DFT results

amorphous SiCN:H with a hydrogen content of 39 at.% (simulation cell Si36N22C28H54), reaction Si-CH3 + NH3 → Si-NH2 + CH4 of one molecule with one Si-CH3 bond, at one 1.87 Å bond picked as typical, with the attacked Si bonded to 2 N and 2 C, and the leaving C to 3 H and 1 Si at angles of 107°, 111° and 115° to the bond, at the transition state by r²SCAN+rVV10 (remark: the glass is a bond-switching model) → imaginary wavenumber with the rest of the glass held still 476 cm-1, distance from the attacked Si to the leaving C 2.69 Å, distance from the attacked Si to the molecule's N 1.83 Å, distance from the molecule's N to the transferred H 1.06 Å, distance from the leaving C to the transferred H 1.78 Å
amorphous SiC:H with a hydrogen content of 42 at.% (simulation cell Si40C44H60), reaction Si-H + H2O → Si-OH + H2 of one molecule with one Si-H bond, at one 1.49 Å bond picked for a low transition state, with the attacked Si bonded to H at 1.49, C at 1.86, C at 1.90 and C at 1.92 Å, and the leaving H to 1 Si, at the transition state by r²SCAN+rVV10 (remark: the glass is a bond-switching model) → imaginary wavenumber with the rest of the glass held still 875 cm-1, distance from the attacked Si to the leaving H 1.80 Å, distance from the attacked Si to the molecule's O 1.86 Å, distance from the molecule's O to the transferred H 1.08 Å, distance from the leaving H to the transferred H 1.24 Å
amorphous SiO_x (x = 1.5) in a supercell of composition Si44O66, reaction Si-O + H2O → Si-OH + H-O of one molecule with one Si-O bond, at one 1.64 Å bond picked as typical, with the attacked Si bonded to 4 O, and the leaving O to 2 Si at an angle of 124° to the bond, at the transition state by r²SCAN+rVV10 (remark: the glass is a bond-switching model; the highest of 2 saddles; a higher saddle may lie on the way) → imaginary wavenumber with the rest of the glass held still 931 cm-1, distance from the attacked Si to the leaving O 1.83 Å, distance from the attacked Si to the molecule's O 1.83 Å, distance from the molecule's O to the transferred H 1.34 Å, distance from the leaving O to the transferred H 1.14 Å
amorphous HfSiO4, reaction Si-O + H2 → Si-H + H-O of one molecule with one Si-O bond, at one 1.6 Å bond picked for a low product, with the attacked Si bonded to 4 O, and the leaving O to 2 Si at an angle of 130° to the bond, at the transition state by r²SCAN+rVV10 (remark: a learned potential made the glass; the attacked bond doesn't fully break) → imaginary wavenumber with the rest of the glass held still 1172 cm-1, distance from the attacked Si to the leaving O 1.73 Å, distance from the attacked Si to the molecule's attacking H 1.74 Å, distance from the molecule's attacking H to the transferred H 0.99 Å, distance from the leaving O to the transferred H 1.27 Å
hydrogenated amorphous silicon carbonitride (SiCN:H) with 21% H (modelled as Si46N32C26H28), reaction Si-H + NH3 → Si-NH2 + H2 of one molecule with one Si-H bond, at one 1.49 Å bond picked as typical, with the attacked Si bonded to 1 H, 1 N and 2 C, and the leaving H to 1 Si, at the transition state by r²SCAN+rVV10 (remark: the glass is a bond-switching model; the highest of 2 saddles; a higher saddle may lie on the way) → imaginary wavenumber with the rest of the glass held still 461 cm-1, distance from the attacked Si to the leaving H 2.32 Å, distance from the attacked Si to the molecule's N 1.88 Å, distance from the molecule's N to the transferred H 1.03 Å, distance from the leaving H to the transferred H 1.82 Å
porous organosilicate glass (SiCOH) with two methyl groups to three Si (modelled as Si27C18O45H54), reaction Si-CH3 + HCl → Si-Cl + CH4 of one molecule with one Si-CH3 bond, at one 1.83 Å bond picked as typical, with the attacked Si bonded to 3 O and 1 C, and the leaving C to 3 H and 1 Si at angles of 110°, 110° and 112° to the bond, at the transition state by r²SCAN+rVV10 (remark: the glass is a bond-switching model) → imaginary wavenumber with the rest of the glass held still 376 cm-1, distance from the attacked Si to the leaving C 2.15 Å, distance from the attacked Si to the molecule's Cl 2.58 Å, distance from the molecule's Cl to the transferred H 1.77 Å, distance from the leaving C to the transferred H 1.24 Å
hydrogenated amorphous silicon (a-Si:H) containing 10% hydrogen (H12Si108 supercell), reaction Si-Si + H2O → Si-OH + H-Si of one molecule with one Si-Si bond, at one 2.43 Å bond picked for a low transition state and for a low product, with the attacked Si bonded to 4 Si, and the leaving Si to 4 Si at angles of 62°, 91° and 119° to the bond, at the transition state by r²SCAN+rVV10 (remark: a learned potential made the glass; the highest of 2 saddles) → imaginary wavenumber with the rest of the glass held still 128 cm-1, distance from the attacked Si to the leaving Si 2.83 Å, distance from the attacked Si to the molecule's O 1.86 Å, distance from the molecule's O to the transferred H 1.01 Å, distance from the leaving Si to the transferred H 2.91 Å
amorphous SiOCN network in which 11% of the atoms are hydrogen (simulation cell Si40O40N18C10H14), reaction Si-N + H2 → Si-H + H-N of one molecule with one Si-N bond, at one 1.73 Å bond picked as typical, with the attacked Si bonded to 2 O, 1 N and 1 C, and the leaving N to 3 Si at angles of 116° and 118° to the bond, at the transition state by r²SCAN+rVV10 (remark: the glass is a bond-switching model; the attacked bond doesn't fully break) → imaginary wavenumber with the rest of the glass held still 829 cm-1, distance from the attacked Si to the leaving N 1.91 Å, distance from the attacked Si to the molecule's attacking H 1.71 Å, distance from the molecule's attacking H to the transferred H 1.20 Å, distance from the leaving N to the transferred H 1.16 Å
fluorinated silicate glass (SiOF) containing 7 at.% F (Si36F8O68 cell), reaction Si-O + NH3 → Si-NH2 + H-O of one molecule with one Si-O bond, at one 1.62 Å bond picked as typical, with the attacked Si bonded to 4 O, and the leaving O to 2 Si at an angle of 142° to the bond, at the transition state by r²SCAN+rVV10 (remark: the glass is a bond-switching model) → imaginary wavenumber with the rest of the glass held still 116 cm-1, distance from the attacked Si to the leaving O 2.46 Å, distance from the attacked Si to the molecule's N 1.81 Å, distance from the molecule's N to the transferred H 1.11 Å, distance from the leaving O to the transferred H 1.41 Å
amorphous Si2N2O, reaction Si-O + H2O → Si-OH + H-O of one molecule with one Si-O bond, at one 1.64 Å bond picked as typical, with the attacked Si bonded to 1 O and 3 N, and the leaving O to 2 Si at an angle of 114° to the bond, at the transition state by r²SCAN+rVV10 (remark: a learned potential made the glass; the attacked bond doesn't fully break) → imaginary wavenumber with the rest of the glass held still 489 cm-1, distance from the attacked Si to the leaving O 1.90 Å, distance from the attacked Si to the molecule's O 1.78 Å, distance from the molecule's O to the transferred H 1.41 Å, distance from the leaving O to the transferred H 1.06 Å
low-density non-crystalline SiO2, reaction Si-O + HF → Si-F + H-O of one molecule with one Si-O bond, at one 1.63 Å bond picked for a low product, with the attacked Si bonded to 4 O, and the leaving O to 2 Si at an angle of 160° to the bond, at the transition state by r²SCAN+rVV10 (remark: the glass is a bond-switching model) → imaginary wavenumber with the rest of the glass held still 441 cm-1, distance from the attacked Si to the leaving O 1.83 Å, distance from the attacked Si to the molecule's F 1.89 Å, distance from the molecule's F to the transferred H 1.15 Å, distance from the leaving O to the transferred H 1.21 Å
organosilicate glass (SiCOH) with one methyl group to three Si (modelled as Si30C10O55H30), reaction Si-CH3 + H2O → Si-OH + CH4 of one molecule with one Si-CH3 bond, at one 1.83 Å bond picked for a low product, with the attacked Si bonded to 3 O and 1 C, and the leaving C to 3 H and 1 Si at angles of 109°, 112° and 113° to the bond, at the transition state by r²SCAN+rVV10 (remark: the glass is a bond-switching model) → imaginary wavenumber with the rest of the glass held still 1173 cm-1, distance from the attacked Si to the leaving C 2.19 Å, distance from the attacked Si to the molecule's O 1.81 Å, distance from the molecule's O to the transferred H 1.24 Å, distance from the leaving C to the transferred H 1.36 Å
BPSG with an atomic ratio B:P:Si = 3:2:14 (modeled as Si28B6P4O75), reaction P-O + NH3 → P-NH2 + H-O of one molecule with one P-O bond, at one 1.57 Å bond picked as typical, with the attacked P bonded to 4 O, and the leaving O to 1 P and 1 Si at an angle of 138° to the bond, at the transition state by r²SCAN+rVV10 (remark: the glass is a bond-switching model; the highest of 2 saddles; the H passes by way of another atom; a higher saddle may lie on the way) → imaginary wavenumber with the rest of the glass held still 1325 cm-1, distance from the attacked P to the leaving O 1.65 Å, distance from the attacked P to the molecule's N 1.89 Å, distance from the molecule's N to the transferred H 1.28 Å, distance from the leaving O to the transferred H 3.27 Å
amorphous SiO_x (x = 1.75) in a supercell of composition Si40O70, reaction Si-O + NH3 → Si-NH2 + H-O of one molecule with one Si-O bond, at one 1.63 Å bond picked as typical, with the attacked Si bonded to 3 O and 1 Si, and the leaving O to 2 Si at an angle of 147° to the bond, at the transition state by r²SCAN+rVV10 (remark: the glass is a bond-switching model; the attacked bond doesn't fully break) → imaginary wavenumber with the rest of the glass held still 592 cm-1, distance from the attacked Si to the leaving O 2.18 Å, distance from the attacked Si to the molecule's N 1.82 Å, distance from the molecule's N to the transferred H 1.36 Å, distance from the leaving O to the transferred H 1.13 Å
a-SiN:H with 20 at.% H (Si44N62H26 model), reaction Si-H + H2S → Si-SH + H2 of one molecule with one Si-H bond, at one 1.48 Å bond picked as typical, with the attacked Si bonded to 1 H and 3 N, and the leaving H to 1 Si, at the transition state by r²SCAN+rVV10 (remark: the glass is a bond-switching model) → imaginary wavenumber with the rest of the glass held still 695 cm-1, distance from the attacked Si to the leaving H 1.70 Å, distance from the attacked Si to the molecule's S 2.35 Å, distance from the molecule's S to the transferred H 1.79 Å, distance from the leaving H to the transferred H 0.92 Å
GeO2 (amorphous), reaction Ge-O + H2O → Ge-OH + H-O of one molecule with one Ge-O bond, at one 1.75 Å bond picked as typical, with the attacked Ge bonded to 4 O, and the leaving O to 2 Ge at an angle of 132° to the bond, at the transition state by r²SCAN+rVV10 (remark: a learned potential made the glass; the attacked bond doesn't fully break) → imaginary wavenumber with the rest of the glass held still 831 cm-1, distance from the attacked Ge to the leaving O 1.98 Å, distance from the attacked Ge to the molecule's O 1.94 Å, distance from the molecule's O to the transferred H 1.20 Å, distance from the leaving O to the transferred H 1.22 Å